According to r²SCAN+U, Li6NiCo(CO3)2(PO4)2 in Pm has a total magnetic moment per atom of 0.00 μB per atom. According to r²SCAN+rVV10, PuTe in Pm-3m has a total magnetic moment per atom of 3.00 μB per atom. According to DFT (r2SCAN), Ir₂TiZr in #123 has a total magnetic moment per atom of 0.04 μB per atom. According to DFT (r2SCAN), Gd2US5 in Pnma has a total magnetic moment per atom of 0.25 μB per atom. At the r²SCAN+U level, MgNi2O3 in Immm shows a total magnetic moment per atom of 0.00 μB per atom. According to DFT (r2SCAN), Ce₂HSe₂F in #187 has a total magnetic moment per atom of 0.33 μB per atom. At the r²SCAN+U level, MoSn₂Sr₃O₉ in #12 shows a total magnetic moment per atom of 0.00 μB per atom. At the DFT (r2SCAN) level, Zr8FeGa2 in C2/m shows a total magnetic moment per atom of 0.01 μB per atom. According to DFT (r2SCAN), ZnAgTi₂ in #123 has a total magnetic moment per atom of 0.00 μB per atom. According to DFT (r2SCAN), RuPuB₄ in #55 has a total magnetic moment per atom of 0.00 μB per atom. According to r²SCAN+U, CeVSbO6 in P-31c has a total magnetic moment per atom of 0.22 μB per atom. At the r²SCAN+U level, NpLiF₄ in #15 shows a total magnetic moment per atom of 0.00 μB per atom.